First-principles data

At the r²SCAN+rVV10 with HSE06 band edges level, GdVO<sub>4</sub>(110) covered by La<sub>2</sub>Si<sub>2</sub>O<sub>7</sub>(001) (remark: 4f levels left out) shows a hole barrier from La<sub>2</sub>Si<sub>2</sub>O<sub>7</sub> into GdVO<sub>4</sub> of 0.362 eV and an electron barrier from GdVO<sub>4</sub> into La<sub>2</sub>Si<sub>2</sub>O<sub>7</sub> of 2.85 eV.
According to r²SCAN+rVV10 with HSE06 band edges, InBO<sub>3</sub>(10-14) covered by InF<sub>3</sub>(10-14) has a hole barrier from InF<sub>3</sub> into InBO<sub>3</sub> of -1.84 eV and an electron barrier from InBO<sub>3</sub> into InF<sub>3</sub> of -0.159 eV.
At the r²SCAN+rVV10 with HSE06 band edges level, AlF<sub>3</sub>(0001) covered by Sr<sub>3</sub>V<sub>2</sub>O<sub>8</sub>(0001) shows a hole barrier from Sr<sub>3</sub>V<sub>2</sub>O<sub>8</sub> into AlF<sub>3</sub> of 9.01 eV and an electron barrier from AlF<sub>3</sub> into Sr<sub>3</sub>V<sub>2</sub>O<sub>8</sub> of 3.50 eV.
At the r²SCAN+rVV10 with HSE06 band edges level, Ge(111) covered by SnSe(100) [Pnma] shows a hole barrier from SnSe into Ge of -0.833 eV and an electron barrier from Ge into SnSe of -0.521 eV.
According to r²SCAN+rVV10 with HSE06 band edges, RbCl(100) covered by LiF(100) has a hole barrier from LiF into RbCl of -2.65 eV and an electron barrier from RbCl into LiF of 2.91 eV.
Experimentally, the interface of Ge with Si has a conduction band offset of 0.16 eV (Si's edge is the higher, average over several interfaces, amorphous or crystalline overlayers, photoemission). Experimentally, the interface of Si with Ge has a valence band offset of 0.39 eV (Ge's edge is the higher, (001) face, Ge deposited by CVD on (001) Si, probably not pseudomorphic, reverse-bias capacitance). According to r²SCAN+rVV10 with HSE06 band edges, Fd-3m Si(100) on Fd-3m Ge(110), fit 4 has a hole barrier from Si into Ge of -0.573 eV and an electron barrier from Ge into Si of -0.128 eV.
According to r²SCAN+rVV10 with HSE06 band edges, P-3m1 CaZn2P2(0001) on F-43m BAs(111)B has a hole barrier from CaZn<sub>2</sub>P<sub>2</sub> into BAs of -0.436 eV and an electron barrier from BAs into CaZn<sub>2</sub>P<sub>2</sub> of -0.693 eV.
At the r²SCAN+rVV10 with HSE06 band edges level, ZnO(11-20) covered by YTaO<sub>4</sub>(001) shows a hole barrier from YTaO<sub>4</sub> into ZnO of -0.561 eV and an electron barrier from ZnO into YTaO<sub>4</sub> of 2.55 eV.
According to r²SCAN+rVV10 with HSE06 band edges, InN(10-10) covered by BiOCl(001) has a hole barrier from BiOCl into InN of -2.83 eV and an electron barrier from InN into BiOCl of -0.153 eV.
According to r²SCAN+rVV10 with HSE06 band edges, Pm-3m BaZrO3(100) on I4/mmm Sr3Ti2O7(001) has a hole barrier from BaZrO<sub>3</sub> into Sr<sub>3</sub>Ti<sub>2</sub>O<sub>7</sub> of -0.0988 eV and an electron barrier from Sr<sub>3</sub>Ti<sub>2</sub>O<sub>7</sub> into BaZrO<sub>3</sub> of 1.13 eV.
At the r²SCAN+rVV10 with HSE06 band edges level, ZnGeO<sub>3</sub>(0001) covered by cubic GeTe(111) shows a hole barrier from GeTe into ZnGeO<sub>3</sub> of 3.68 eV and an electron barrier from ZnGeO<sub>3</sub> into GeTe of -0.498 eV.
At the r²SCAN+rVV10 with HSE06 band edges level, rhombohedral GeTe(11-20) covered by BaF<sub>2</sub>(110) shows a hole barrier from BaF<sub>2</sub> into GeTe of -4.36 eV and an electron barrier from GeTe into BaF<sub>2</sub> of 3.77 eV.